First-principles data

In-Zn-O in the amorphous phase (In:Zn at. ratio 1:1), H atom (neighbours In at 1.79 Å (which has 4 O), In at 2.29 Å (5 O); nearest O at 2.93 and 2.99 Å) at an O vacancy holding one H (charge +1; as H on metal; the missing O was bonded to 2 In and 1 Zn; nearest metals In at 2.0 Å, Zn at 2.1 Å, In at 2.2 Å, In at 3.1 Å and Zn at 3.7 Å) / HSE06 on r2SCAN geometries (remark: such values missed their lab check, which had only other elements; a learned potential made the glass) / ²H QCC (C_Q) 0.059 MHz / η (EFG) 0.14
isolated H⁰–Kr⁰ atom pair, lowest-lying state found, rV(r)/(Z_1Z_2) in atomic units / scalar-relativistic r2SCAN (remark: not checked against measurements) / screening function of the repulsive pair potential at 2 Å 0.00145 / screening function of the repulsive pair potential at 2.2 Å 0.000796 / screening function of the repulsive pair potential at 2.4 Å 0.000407 / screening function of the repulsive pair potential at 2.6 Å 0.000180
TiP-type ZrAs [P63/mmc], structure optimized with r2SCAN / r2SCAN + Boltzmann transport with a constant mean free path (remark: this method missed its lab check) / ordinary R_H at 295 K (H ∥ a, low-field limit, negative if electron-like) -11.6 ×10⁻¹⁰ m³/C / ordinary part of the weak-field Hall coefficient at 295 K for H//c (R_H < 0 if electron-like) -6.01 ×10⁻¹⁰ m³/C / direction-averaged initial slope dρ_H/dB of the ordinary Hall resistivity at 295 K (negative if electron-like) -9.73 ×10⁻¹⁰ m³/C
o-ZrO2 (Pca2₁, polar) with 1.56% of O sites vacant and uncompensated, Zr32O63 cell at its equilibrium lattice parameters / r2SCAN+rVV10 / density 6.023 g/cm^3 / effective polar phonon wavenumber 309 cm-1
HfO2:Y (6.25 cat%) in the monoclinic P21/c phase with compensating V_O on 1.56% of sites, epitaxial constraint: polar phase (001), biaxial strain +3%, orientation of lowest energy for this phase, 1 SQS, Hf30Y2O63 / r²SCAN (remark: not checked against measurements) / mean static k value at fixed strain 18.1 / out-of-plane static dielectric constant at constant strain, long and twofold axes lying in the film plane 19.7 / ⟨ε_∞⟩ 4.47 / lowest principal static dielectric constant at constant strain 15.6 / middle principal static relative permittivity at fixed strain 18.9 / largest principal low-frequency dielectric constant, clamped (fixed strain) 19.8
gaseous InEt2Cl, name: chlorodiethylindium / binary-encounter-Bethe (BEB) theory on Hartree-Fock orbitals with an ωB97M-V threshold (remark: not checked against measurements) / peak electron-impact TICS 18.4 Å² / electron kinetic energy at the ionisation cross-section peak (E_peak) 74 eV
LiIrSn4 [I4/mcm], structure optimized with r2SCAN / r2SCAN + Boltzmann transport with a constant relaxation time (remark: this method missed its lab check on Hall coefficients for a constant mean free path; the mean Hall coefficient's sign depends on the scattering that is assumed; so anisotropic that a polycrystal's value can lie far from the mean) / ordinary R_H at 295 K (H ∥ a, low-field limit, negative if electron-like) 9.60 ×10⁻¹⁰ m³/C / ordinary part of the weak-field Hall coefficient at 295 K for H//c (R_H < 0 if electron-like) 5.16 ×10⁻¹⁰ m³/C / direction-averaged initial slope dρ_H/dB of the ordinary Hall resistivity at 295 K (negative if electron-like) 8.12 ×10⁻¹⁰ m³/C
reaction of adsorbed cyclo[CCHCHCHCHCH] with adsorbed O to adsorbed cyclo[CCCHCHCHCH] and OH on Rh(111) / harmonic transition-state theory on optB88-vdW//rev-vdW-DF2 (remark: the same calculation in rev-vdW-DF2 missed its lab check on barriers) / lg(k_f/s⁻¹) at 200 °C, site-normalised, unit coverages -2.0 / lg(k_f/s⁻¹) at 300 °C, site-normalised, unit coverages 0.7 / lg(k_f/s⁻¹) at 400 °C, site-normalised, unit coverages 2.6 / lg(k_rev/s⁻¹) at 300 °C, site-normalised, unit coverages 3.9
sinoite (Si2N2O), copper incorporated on the silicon sublattice, charge -1, spin 1, about C1 symmetry, nucleus: N with 2 Si at 1.68 to 1.69 Å and 1 Cu at 1.91 Å, 1.91 Å from the atom with the most spin / DD-PBE0 on HSE06 geometries / isotropic ¹⁴N hfcc 26.1 MHz / ¹⁴N anisotropic hyperfine constant b (A∥ = a + 2b) 5.79 MHz / ¹⁴N NQCC -2.80 MHz / atomic spin population (Voronoi partitioning) 0.233 electrons
amorphous SiO2 with 4.1×10¹⁴ OH/cm², reaction Ru(tmm)(CO)3 → Ru(tmm)(CO)2* + CO (Ru(tmm)(CO)3 = tricarbonyl(trimethylenemethane)ruthenium) at a full inhibitor layer of pivalic acid (bound by tBuCOOH + OH* → C5H9O2* + H2O; 2.8 per nm²), less one molecule per cell,, 1.45 nm² supercell / ωB97M-V//r2SCAN+rVV10 (remark: not checked against measurements; one patch of a glass that a learned potential made; the slab has a lower form) / E_TS relative to the separated reactants 0.93 eV / activation energy from the adsorbed state 1.69 eV / shift of the transition-state energy by the inhibitor, inhibited less uninhibited surface, each at its best site 0.09 eV / reaction energy from the separated reactants to the adsorbed products 0.44 eV / energy of the separated products relative to the separated reactants 0.75 eV
dissociation of adsorbed Ru(CH2) into Ru* and CH2* on Ru(0001) / r2SCAN+rVV10//rev-vdW-DF2 (remark: this method puts whole depositions too far uphill) / reaction energy relative to isolated adsorbed species, without coadsorbate interactions -0.21 eV
beta-Si3N4, defect pair of antisite silicon on the nitrogen sublattice and hafnium incorporated on the silicon sublattice, charge +4, Cs symmetry, local vibrational mode: the highest of 4 found about its light atoms, mainly a stretch of N-Si / PBEsol at r2SCAN's lattice (remark: further local modes may be missing; may lie within the host's longitudinal optical band) / ν_harm 1134 cm-1
Mo [Im-3m], step running along [0-11] that results from misorientation towards (100) on the (211) surface, unreconstructed, monatomic step, from vicinal (311), terrace width 7.2 Å / GGA-PBEsol (remark: such dipoles came out smaller than the few measured ones) / step-induced dipole moment μ per edge repeat (μ > 0 lowers the work function) 0.161 D
gas-phase dissociation Rh(iPr-amd)(CO)⁺ → Rh(iPr-amd)⁺ + CO, iPr-amd: N,N'-diisopropylacetamidinato / ωB97M-V//ωB97X-D3(BJ) (remark: not checked against measurements) / 0 K dissociation energy 1.58 eV
sphalerite-structure ZnO:(Na,Sc) with 4.17 at.% Na and 4.17 at.% Sc relative to all cations, fully relaxed, single Zn44Na2Sc2O48 SQS / r2SCAN+rVV10 / average Bader charge per Zn atom 1.28 e / average Bader charge per Sc atom 2.01 e / average Bader charge per Na atom 0.85 e / average Bader charge per O atom -1.29 e
the intermediate in the aqueous cleavage of the Si-O bond of Si(CH3)(OH)2-OSiH3 (a cluster model of a low-k organosilicate) by F⁻, 3 further explicit waters, etchant at 1 mol/L, associative path; at this point: adduct / ωB97M-V/SMD//B3LYP-D4 / Wiberg bond order (WBO) of the silicon–oxygen bond to the leaving group 0.54 / central Si atomic charge (IAO) 1.80 e / intrinsic atomic orbital (IAO) charge of the departing oxygen -1.05 e / bond order (Wiberg) of the new Si–F linkage 0.42
transition state of the gas-phase abstraction Cu(acac)2 + OH → Cu(CH3C(O)CHC(CH2)O)(acac) + H2O, triplet path; acac: acetylacetonate / ωB97X-D3(BJ) / bond-breaking C···H distance 1.24 angstrom / bond order (Mayer) of the C–H bond undergoing cleavage 0.64 / r(O–H) for the bond being formed 1.28 angstrom / forming-bond O-H Mayer BO 0.41
TiBr4 on the Al-terminated (110) surface of Al3Ti / detailed balance with unit sticking on RPBE//rev-vdW-DF2 (remark: the same calculation in rev-vdW-DF2 missed its lab check on binding energies; the program warned about an electronic state) / log10 of the desorption rate constant in s⁻¹ at 200 °C 7.5 / log10 of the desorption rate constant in s⁻¹ at 300 °C 9.1 / log10 of the desorption rate constant in s⁻¹ at 400 °C 10.3
V_Ga–2H near the a-SiO2/a-InGaZnO4 interface, a-InGaZnO4 side of interface 1, d = 2.6 Å / HISS (remark: one site in one model; includes a wider rearrangement of the stack; an unsure charge correction; the same calculation in HSE06 missed its lab check) / defect level (+4/+1) above E_V of a-InGaZnO4 1.08 eV
amorphous phase of In-Ga-Zn-O with 5:1:3 cation stoichiometry, O atom (bonded to 2 In and 1 Zn; to 3 In and 1 Zn without the defect; 1.63 Å from the defect) at interstitial H (charge +1; as a hydroxyl; nearest metals Zn at 2.3 Å, In at 2.6 Å, In at 2.7 Å, In at 2.8 Å and In at 2.9 Å) / r²SCAN (remark: such values missed their lab check; a learned potential made the glass; the sign means little, as η is near 1) / ¹⁷O quadrupole coupling C_Q (eQV_zz/h) 3.26 MHz / η (EFG) 0.90
amorphous phase of In-Ga-Zn-O with 4:2:3 cation stoichiometry, O atom (neighbours Ga at 1.81 Å (which has 4 O), Zn at 2.05 Å (4 O), In at 2.14 Å (6 O)), sample 4, generated by quenching, no defect introduced / r2SCAN ΔSCF (remark: not checked against measurements; a learned potential made the glass) / O 1s binding energy relative to the average for oxygen in the defect-free film -0.23 eV
GaN (wurtzite), Zn content 16.7% and Si content 16.7% of cation sites, (0001) layer biaxially strained by 0%, one Ga32Zn8Si8N48 quasirandom cell, no configurational averaging / GGA-PBEsol (remark: not checked against measurements) / electromechanical coupling factor kt² 1.3 %
amorphous InGaZnO4 with 6.9×10¹⁴ OH/cm², reaction O-H* + HfCl4 → O-HfCl3* + HCl, 1.16 nm² supercell / rev-vdW-DF2//r2SCAN+rVV10 (remark: r2SCAN+rVV10 missed its lab check on barriers; one patch of a glass that a learned potential made; the slab has a lower form) / E_TS relative to the separated reactants -1.44 eV
substitutional N at the O site in an amorphous Al2O3 stack between TiN(001) electrodes with 5.2 extra O/nm², 1.9 Å from the terminating plane of the electrode at interface 1, local bonding 2 Al + 1 Ti, density per area 8.6×10¹³ cm⁻² / HSE (remark: one site in one model; only its sign was checked against measurements) / shift in electron barrier height (positive if the EWF increases) 0.04 eV